Within DFT-r2SCAN, LaIr3B2 (P6/mmm) is found to have a net spin moment of 0.00 μ_B/atom.